DFT results

According to DD-PBE0 on HSE06 geometries, a sodium-for-gallium substitution in zinc blende gallium arsenide (charge -1, spin 1/2, about C3v symmetry, nucleus: Ga with 4 As at 2.44 to 2.45 Å, 5.84 Å from the atom with the most spin, mean of 3 alike) has an atomic spin population (Voronoi partitioning) of 0.012 electrons. At the rev-vdW-DF2 level, the reaction CH3CH(CH3)O* → CH3CHCH3* + O* on Si/Ti-terminated C54-TiSi2(131) (axes a < b < c) (remark: this method missed its lab check) shows an ETS − EIS, with the adsorbed reactant as initial state of 1.04 eV. At the rev-vdW-DF2 level, a supported Mo_5 cluster on bare m-ZrO2(-111) (unreacted with the surface) (remark: the same calculation in r2SCAN+rVV10 missed its lab check) shows an energy change on going from the flat-lying to the heaped or upright form of -0.83 eV. According to r²SCAN+rVV10, V_O defect in the interface region of a-Y2O3 on a-SiO2 (1.3 Å into the amorphous Y2O3 from interface 1, total charge 0, reaction: among the atoms of the O vacancy + H2, a step that breaks Y-O, Y-H, Y-O and Y-H and forms Y-H, Y-O, Y-H and Y-H) (remark: one path at one site in one model; a more direct path may be much lower; an end point may not be fully relaxed; more than one step, with one saddle converged; not checked against measurements) has an ETS relative to neutral site + H2(g) of -0.62 eV. According to PBEsol ΔSCF on r²SCAN+rVV10 geometries, a C atom (in C9H17HfN2; bonded to 3 H and N; 2.7 Å above the adsorbate-free surface's top heavy atom; one of 2 alike) of reacted HfCp(NMe2)3 (split into C9H17HfN2 (on Al and N) and C2H6N (on Al)) on bare (10-10) face of AlN (coverage 0.59 per nm²) (remark: not checked against measurements; other products may be lower) has a BE(C 1s) − BE(C 1s of C bound to 3 H and one N in gas-phase HfCp(NMe2)3) of -0.38 eV. According to HSE06, a complex of the iron interstitial and germanium on a lattice site in diamond cubic silicon (net spin 3 μB at charge +1 and 2 μB at charge 0) (remark: the pair isn't bound at some charges; such energies were too low in their lab check) has a vertical emission energy for recombination of a conduction band electron with the defect in charge state +1 of 0.26 eV, a vertical defect-to-conduction-band transition energy, initial charge 0 of 0.47 eV, a vertical PL energy, valence band hole captured by the defect at q = 0 of 0.67 eV and a vertical optical ionization energy, hole to the valence band, initial charge state +1 of 0.88 eV. According to r2SCAN, Al at the Si site near the SiO2-on-Al0.25Ga0.75N polar-face interfaces (1.9 Å into the amorphous SiO2 from interface 2, the N face, (000-1), of Al0.25Ga0.75N against SiO2, at a site bonded to 1 N + 3 O) (remark: one site in one model; the same calculation in HSE06 missed its lab check) has an E(0/-1) − EV, with EV of Al0.25Ga0.75N of 0.81 eV. According to optB88-vdW//rev-vdW-DF2, HfH(NH)F adsorbed on the Hf/N termination of HfN(100) (remark: the same calculation in rev-vdW-DF2 missed its lab check) has a formation energy taking Hf(s), HF(g), NH3(g) and H2(g) as the reference states of -4.37 eV. According to optB88-vdW//rev-vdW-DF2, Mo(N(CH3)2)4 adsorbed on Mo(321) precovered with 5.4 CH3 per nm² (1.67 nm² cell) (remark: the same calculation in rev-vdW-DF2 missed its lab check on clean surfaces; the layer rearranges into a higher form than its reference, and a lower one may exist; an adsorbed state may be short-lived; the search may have missed a lower arrangement of the layer) has a ΔE_ads relative to the clean surface (positive = weaker adsorption) of 2.03 eV. At the PBEsol on HSE06 geometries level, the vanadium interstitial in diamond-cubic germanium (at the measured lattice, charge +1, spin 2, about Td symmetry, nucleus: Ge with 4 Ge at 2.43 to 2.45 Å, 5.01 Å from the atom with the most spin, mean of 4 alike) (remark: not a gapped ground state in this method) shows an atomic spin population (Voronoi partitioning) of 0.018 electrons. At the r²SCAN on r²SCAN+rVV10 geometries level, a C atom (in C2H3O2; bonded to 2 O and C) of reacted acetic acid (split into C2H3O2 (on Al) and H (on O)) on clean α-Al2O3(1-102) (coverage 0.82 per nm²) (remark: other products may be lower; less sure, as electrons probably drifted into a level that the hole pulls down) shows a final-state partial charge on C from Bader analysis, including the charge of the core hole of 0.49 e and a core-hole-induced increase in the adsorbate's Bader electron count (overestimates CT) of 0.25. At the r²SCAN+rVV10//rev-vdW-DF2 level, the reaction Rh(EtCp)(cod)* + O* → Rh(cyclo[CH2CH2CHCHCH2CHCHCH])(EtCp)* + OH* on Rh(211) precovered with 7.9 O per nm² (1.78 nm² cell, cod: 1,5-cyclooctadiene) (remark: the same calculation in rev-vdW-DF2 missed its lab check on clean surfaces' barriers; the layer rearranges into a higher form than its reference, and a lower one may exist; the slab's lower magnetic state isn't used) shows an activation energy relative to the separately adsorbed reactants of 1.08 eV.